Formula, Space group, System, Method, Result
Ca2Sc2CAs2, P-6m2, "+3.6% uniaxial strain along [0001], other dimensions held", GGA-PBEsol, avg. NN distance rNN 2.608 angstrom; shortest C–neighbor distance in the first coordination shell 2.288 angstrom; maximum first-shell bond length around carbon 2.631 angstrom
Co₅Pt₂Cu, "P3m1, No. 156", "(0001) biaxial strain, ε∥ = +1.5%, ε⊥ = 0", GGA-PBEsol, avg. NN distance rNN 2.512 angstrom; shortest Co–neighbor distance in the first coordination shell 2.410 angstrom; maximum first-shell bond length around cobalt 2.649 angstrom
MoSeTe, "R3m, No. 160", sheared by +3% between the [1-100] and [0001] axes, PBE+D3(BJ), avg. NN distance rNN 2.591 angstrom; shortest Mo–neighbor distance in the first coordination shell 2.532 angstrom; maximum first-shell bond length around molybdenum 2.717 angstrom
FeMnNi₂, "P3m1, No. 156", fixed FePtNi₂ cell, GGA-PBE, avg. NN distance rNN 2.555 angstrom; ⟨d⟩ from the Mn site to its 12 NNs 2.633 angstrom
SnSi₂, "P1, No. 1", fixed GeSi₂ cell, GGA-PBEsol, avg. NN distance rNN 2.344 angstrom; ⟨d⟩ from the Sn site to its 4 NNs 2.478 angstrom
TiGe3O8, C2/m, on the lattice of SnGe3O8, GGA-PBE, avg. NN distance rNN 1.939 angstrom; ⟨d⟩ from the Ti site to its 6 NNs 1.991 angstrom
ZnSiO₃, "Ibam, No. 72", "(001) biaxial strain, ε∥ = +3%, ε⊥ = 0", GGA-PBEsol, avg. NN distance rNN 1.722 angstrom; shortest O–neighbor distance in the first coordination shell 1.657 angstrom; maximum first-shell bond length around oxygen 1.661 angstrom
monoclinic AlNbO₄, "C2/m, No. 12", sheared by +1.8% between the [001] and [010] axes, GGA-PBEsol, avg. NN distance rNN 1.859 angstrom; shortest Al–neighbor distance in the first coordination shell 1.853 angstrom; maximum first-shell bond length around aluminum 1.978 angstrom
PtNiCu₂Al₄, "Pmm2, No. 25", sheared by +4.5% between the [001] and [010] axes, GGA-PBE, avg. NN distance rNN 2.550 angstrom; shortest Pt–neighbor distance in the first coordination shell 2.592 angstrom; maximum first-shell bond length around platinum 3.115 angstrom
HfTi₂V₂N₅, "R3m, No. 160", "(0001) biaxial strain, ε∥ = +1.6%, ε⊥ = 0", GGA-PBE, avg. NN distance rNN 2.142 angstrom; shortest V–neighbor distance in the first coordination shell 2.101 angstrom; maximum first-shell bond length around vanadium 2.144 angstrom
GeSi3, P-4m2, "+3.6% biaxial strain in the (100) plane, other dimensions held", GGA-PBEsol, avg. NN distance rNN 2.415 angstrom; shortest Ge–neighbor distance in the first coordination shell 2.434 angstrom; maximum first-shell bond length around germanium 2.464 angstrom
CdZnW₂O₈, "P2, No. 3", "(010) biaxial strain, ε∥ = +3%, ε⊥ = 0", GGA-PBEsol, avg. NN distance rNN 1.912 angstrom; shortest Zn–neighbor distance in the first coordination shell 2.076 angstrom; maximum first-shell bond length around zinc 2.395 angstrom
Y₂Sc₂GaN₅, "I4/mmm, No. 139", fixed Y₂Sc₂InN₅ cell, GGA-PBE, avg. NN distance rNN 2.211 angstrom; ⟨d⟩ from the Ga site to its 6 NNs 2.284 angstrom
CdZnCl₄, -, "2D form, in-plane strain: +3.6%, biaxial", GGA-PBE, avg. NN distance rNN 2.557 angstrom; distance between the outermost atomic planes 2.706 angstrom; shortest Cl–neighbor distance in the first coordination shell 2.506 angstrom; maximum first-shell bond length around chlorine 2.705 angstrom
CsK₂, "P6₃/mmc, No. 194", "(0001) biaxial strain, ε∥ = -3%, ε⊥ = 0", LDA, avg. NN distance rNN 4.350 angstrom; shortest Cs–neighbor distance in the first coordination shell 4.826 angstrom; maximum first-shell bond length around cesium 5.340 angstrom
CuCrAsI, "R3m, No. 160", "(0001) biaxial strain, ε∥ = +3%, ε⊥ = 0", GGA-PBE, avg. NN distance rNN 2.481 angstrom; shortest I–neighbor distance in the first coordination shell 2.714 angstrom; maximum first-shell bond length around iodine 2.714 angstrom